PBE0-D3(BJ)//ωB97X-D3(BJ) gives electron-impact ionization of the gaseous tetrahydrofuran adduct of MoCl₅ yielding the THF cation, neutral MoCl₅ and 2 electrons (thf: tetrahydrofuran) (remark: not checked against measurements) an E_th (thermochemical, 0 K) of 9.89 eV.

CCSD(T)//ωB97X-D3(BJ) predicts that the F-loss channel forming NbFCl₃⁻ in DEA to gaseous NbF₂Cl₃ (remark: not checked against measurements; a large triples correction) has an E_th (thermochemical, 0 K) of 2.46 eV.

PBE0-D3(BJ)//ωB97X-D3(BJ) gives the gas-phase dissociative electron attachment e⁻ + Hf(NMe2)3(O2CH) → Hf(NMe2)3⁻ + O2CH (remark: not checked against measurements) an E_th (thermochemical, 0 K) of 5.58 eV.

r2SCAN-D4//ωB97X-D3(BJ) gives the gas-phase dissociative electron attachment e⁻ + W(C2Me2)(CO)5 → W(CO)5⁻ + MeC≡CMe (C2Me2: 2-butyne) (remark: not checked against measurements) an E_th (thermochemical, 0 K) of -1.03 eV.

PBE0-D3(BJ)//ωB97X-D3(BJ) predicts that the gas-phase dissociative ionization e⁻ + WO2(OtBu)2 → WO2(OtBu) + OtBu⁺ (rearranged) + 2 e⁻ (remark: not checked against measurements) has an E_th (thermochemical, 0 K) of 10.62 eV.

r2SCAN-D4//ωB97X-D3(BJ) predicts that the gas-phase dissociative ionization e⁻ + CoCp(chd) → CoCp + chd⁺ + 2 e⁻ (chd: 1,3-cyclohexadiene) (remark: not checked against measurements) has an E_th (thermochemical, 0 K) of 10.94 eV.

r2SCAN-D4//ωB97X-D3(BJ) predicts that gas-phase DEA to SeH(hmds) forming SeH⁻ + hmds (hmds: bis(trimethylsilyl)amido) (remark: not checked against measurements) has an E_th (thermochemical, 0 K) of 0.22 eV.

CCSD(T)//ωB97X-D3(BJ) predicts that the gas-phase dissociative ionization e⁻ + In(iPr)2 → In(iPr)⁺ + iPr + 2 e⁻ (remark: not checked against measurements) has an E_th (thermochemical, 0 K) of 7.48 eV.

ωB97M-V//ωB97X-D3(BJ) predicts that the gas-phase dissociative ionization e⁻ + FeCpEt(CO)2 → FeCpEt(CO) + CO⁺ + 2 e⁻ (remark: not checked against measurements; a ground state's spin is unsure) has an E_th (thermochemical, 0 K) of 15.36 eV.

B2GP-PLYP-D3(BJ)//ωB97X-D3(BJ) gives the gas-phase dissociative ionization e⁻ + AsMe2(SMe) → AsMe2 + SMe⁺ (rearranged) + 2 e⁻ (remark: not checked against measurements) an E_th (thermochemical, 0 K) of 10.49 eV.

PBE0-D3(BJ)//ωB97X-D3(BJ) predicts that the DD process e⁻ + TiCl₄(THF) → TiCl₄⁻ + THF⁺ + e⁻ in the gas phase (thf: tetrahydrofuran) (remark: not checked against measurements) has an E_th (thermochemical, 0 K) of 6.78 eV.

ωB97M-V//ωB97X-D3(BJ) predicts that the gas-phase ion-pair formation e⁻ + Zr(SiMe3)(OMe)3 → Zr(OMe)3⁺ + SiMe3⁻ + e⁻ (remark: not checked against measurements) has an E_th (thermochemical, 0 K) of 7.53 eV.

B2GP-PLYP-D3(BJ)//ωB97X-D3(BJ) predicts that the gas-phase dissociative ionization e⁻ + Ge(NH2)(dmamp) → Ge(dmamp) + NH2⁺ + 2 e⁻ (dmamp: 1-dimethylamino-2-methyl-2-propoxo) (remark: not checked against measurements) has an E_th (thermochemical, 0 K) of 14.56 eV.

B2GP-PLYP-D3(BJ)//ωB97X-D3(BJ) predicts that the gas-phase dissociative ionization e⁻ + SbCl3(PMe3) → SbCl3 + PMe3⁺ + 2 e⁻ (remark: not checked against measurements) has an E_th (thermochemical, 0 K) of 8.43 eV.

r2SCAN-D4//ωB97X-D3(BJ) predicts that the gas-phase dissociative electron attachment e⁻ + Zr(SiMe3)(OMe)3 → Zr(SiMe3)(OMe)2⁻ + OCH3 (remark: not checked against measurements; a ground state's spin is unsure) has an E_th (thermochemical, 0 K) of 4.41 eV.

ωB97M-V//ωB97X-D3(BJ) gives the gas-phase ion-pair formation e⁻ + ZnEt(NMe2) → ZnEt⁻ + NMe2⁺ (rearranged) + e⁻ (remark: not checked against measurements) an E_th (thermochemical, 0 K) of 7.87 eV.

r2SCAN-D4//ωB97X-D3(BJ) predicts that the gas-phase dissociative electron attachment e⁻ + IrCp(CO)(NCMe) → Ir(CO)(NCMe) + Cp⁻ (NCMe: acetonitrile) (remark: not checked against measurements) has an E_th (thermochemical, 0 K) of 1.54 eV.

CCSD(T)//ωB97X-D3(BJ) predicts that the gas-phase dissociative ionization e⁻ + ZnMe(NC4H8) → Zn(NC4H8) + CH3⁺ + 2 e⁻ (ligand: pyrrolidino) (remark: not checked against measurements) has an E_th (thermochemical, 0 K) of 13.11 eV.

CCSD(T)//ωB97X-D3(BJ) gives the gas-phase dissociative ionization e⁻ + YCl2(NEt2) → YCl2⁺ + NEt2 + 2 e⁻ (remark: not checked against measurements) an E_th (thermochemical, 0 K) of 10.56 eV.

CCSD(T)//ωB97X-D3(BJ) gives the gas-phase dissociative electron attachment e⁻ + SiCl3(OtBu) → SiCl2(OtBu)⁻ + Cl (remark: not checked against measurements) an E_th (thermochemical, 0 K) of 2.37 eV.

B2GP-PLYP-D3(BJ)//ωB97X-D3(BJ) gives the gas-phase dissociative electron attachment e⁻ + LaH(OEt)2 → LaH(OEt) + OEt⁻ (remark: not checked against measurements) an E_th (thermochemical, 0 K) of 3.18 eV.

r2SCAN-D4//ωB97X-D3(BJ) gives the gas-phase dissociative ionization e⁻ + Mg(OH)(hfac) → Mg(hfac) + OH⁺ + 2 e⁻ (hfac: hexafluoroacetylacetonato) (remark: not checked against measurements) an E_th (thermochemical, 0 K) of 17.63 eV.

CCSD(T)//ωB97X-D3(BJ) predicts that the F-loss channel forming SF₄Br⁻ in DEA to gaseous SF₅Br (remark: not checked against measurements) has an E_th (thermochemical, 0 K) of -0.49 eV.

CCSD(T)//ωB97X-D3(BJ) predicts that the gas-phase dissociative electron attachment e⁻ + Ni(MeCp)F → Ni(MeCp) + F⁻ (remark: not checked against measurements) has an E_th (thermochemical, 0 K) of 1.95 eV.

ωB97M-V//ωB97X-D3(BJ) predicts that the gas-phase dissociative electron attachment e⁻ + ScCl2(NMe2) → ScCl(NMe2)⁻ + Cl (remark: not checked against measurements) has an E_th (thermochemical, 0 K) of 4.46 eV.

B2GP-PLYP-D3(BJ)//ωB97X-D3(BJ) predicts that the gas-phase ion-pair formation e⁻ + Pd(OH)(hfac) → Pd(OH)⁺ + hfac⁻ + e⁻ (hfac: hexafluoroacetylacetonato) (remark: not checked against measurements) has an E_th (thermochemical, 0 K) of 8.20 eV.

ωB97M-V//ωB97X-D3(BJ) gives the gas-phase dissociative electron attachment e⁻ + Ni(OH)(dmamp) → Ni(dmamp)⁻ + OH (dmamp: 1-dimethylamino-2-methyl-2-propoxo) (remark: not checked against measurements; a ground state's spin is unsure) an E_th (thermochemical, 0 K) of 3.89 eV.

CCSD(T)//ωB97X-D3(BJ) predicts that the dissociation of an isolated ZrCl₄(PH₃) molecule into ZrCl₃(PH₃) and Cl⁻ upon capture of a free electron (remark: not checked against measurements) has an E_th (thermochemical, 0 K) of 1.20 eV.

ωB97M-V//ωB97X-D3(BJ) gives the gas-phase ion-pair formation e⁻ + In(NMe2)2 → In(NMe2)⁻ + NMe2⁺ (rearranged) + e⁻ (remark: not checked against measurements) an E_th (thermochemical, 0 K) of 6.22 eV.

PBE0-D3(BJ)//ωB97X-D3(BJ) gives the Cr(CO)₃⁻ + C₆H₆ channel of dissociative attachment to Cr(C₆H₆)(CO)₃ in the gas phase (remark: not checked against measurements; the double hybrid and the other functionals disagree; a ground state's spin is unsure) an E_th (thermochemical, 0 K) of 1.28 eV.

CCSD(T)//ωB97X-D3(BJ) gives the gas-phase dissociative electron attachment e⁻ + WO2(OMe)2 → WO2(OMe)⁻ + OCH3 (remark: not checked against measurements) an E_th (thermochemical, 0 K) of 2.54 eV.

r2SCAN-D4//ωB97X-D3(BJ) predicts that the gas-phase dissociative electron attachment e⁻ + La(OH)(OEt)2 → La(OEt)2 + OH⁻ (remark: not checked against measurements) has an E_th (thermochemical, 0 K) of 3.35 eV.